DFT results

Calculations on ThTiO4 [I4_1/amd] with DFT-HSE06 yield a computed least direct gap of 5.73 eV and a computed band gap with spin-orbit coupling of 5.41 eV. Calculations on WMoSe4 [Pm] with HSE06+D3 yield a volume of 18.9 Å³ per atom. With r²SCAN+U, we obtain for an O self-interstitial in Co3As2O6 [Pbam] a binding energy of one added O atom of 1.41 eV, a volume that one added O atom takes up of 3.0 Å³, a change of the cell's net moment with one O atom added of 0.00 μB and a size of the change of volume on adding one O atom of 3.0 Å³. With r²SCAN+U, we obtain for FeAlO3 [R-3] a largest atomic moment of 3.95 μB, a magnetisation of 0.00 T and a lead of parallel spins over the best other order of -13 meV per magnetic atom. Measurements on FeAlO3 (orthorhombic, Pna21) find a saturation moment per atom of 0.08 μB (powder, approximate, spontaneous magnetization per Fe). Calculations on In3GaO6 [R-3] with DFT-r2SCAN yield a shear modulus of 71 GPa and a Young's modulus of 189 GPa. With DFT-r2SCAN, we obtain for Hf3ZrO8 [I-42m] a shear modulus of 63 GPa and a Young's modulus of 171 GPa. With DFT-r2SCAN, we obtain for TaN [Amm2] a shear modulus of 218 GPa and a Young's modulus of 538 GPa. Experiment gives TaN (hcp) a Young's modulus of 575.6 GPa. With DFT-r2SCAN, we obtain for TiNiGe [Pnma] a volume of 13.7 Å³ per atom. Calculations on KNaGe2O3 [R32] with DFT-r2SCAN yield a volume of 17.0 Å³ per atom. Calculations on the (110) surface of Nb3Au2 [I4/mmm] with r²SCAN+rVV10 yield a surface energy of 2.12 J/m². With DFT-r2SCAN, we obtain for Mg8Ni7RuRh8In8 [F-43m] an energy of formation of -0.39 eV per atom. Calculations on Y2BiScO6 [R-3] with r²SCAN, of the electrons alone, at long wavelengths yield a birefringence of 0.087 and a refractive index of 2.164. Calculations on Mg3In2Sn3As8 [P-42m] with DFT-HSE06 yield a computed band gap of 0.40 eV. Calculations on Mo2O4(AsO4)F [P-42_1m] with HSE06+D3 yield a net moment of 0.00 μB per atom. With vdW-DF3-opt2, we obtain for GaAs [Pnma] a computed band gap of 0.00 eV. Experiment gives GaAs (cubic, F-43m) a band gap of 1.42 eV (direct). Calculations on HfNi2Zn3 [P6/mmm] with RPBE (remark: −1.04 eV on another face) yield an adsorption energy of N by RPBE of -2.08 eV. Calculations on AgMoO3 [F-43m] with DFT-r2SCAN yield a density of 6.03 g/cm³, a cohesive energy of 4.88 eV/atom and a states at Fermi level of 0.443 per eV per atom. Calculations on Ca3MgTe4 [Cmmm] with DFT-r2SCAN yield an energy of formation of -1.67 eV per atom. With DFT-r2SCAN, we obtain for V8O6(OH)10S [P-1] a volume of 9.4 Å³ per atom. Calculations on Ta15NbW16O87Te [R3m] with r²SCAN+rVV10 yield a density of 6.43 g/cm³, an energy above competing phases of 76 meV/atom and a cohesive energy of 6.88 eV/atom. Calculations on CaCdGe2N4 [I-4] with r²SCAN+rVV10 yield a density of 5.62 g/cm³, an energy above competing phases of 16 meV/atom and a cohesive energy of 4.36 eV/atom. Calculations on Al4Ge9SiO26 [P-1] with r²SCAN+rVV10 yield a bulk modulus of 260 GPa. Calculations on (NH4)2C2O4·H2O [P21212] with r²SCAN+rVV10 yield a hole self-trapping energy of 1.38 eV and a depth of the self-trapped hole's level of 3.41 eV. Calculations on Ba7Ir2O13 [P1] with DFT-r2SCAN yield a shear modulus of 30 GPa and a Young's modulus of 77 GPa.